DFT results

With HSE, we obtain for Nb4Mo (I4/m) (-0.5% biaxial strain in the (001) plane) a volume of 17.2 Å³ per atom.

Calculations on cubic TiAl3 (under +3% shear between [110] and [001]) with EAM (force field) yield an energy relative to the unstrained cell of 3.387 meV/atom and a shear stress of 2.173 GPa.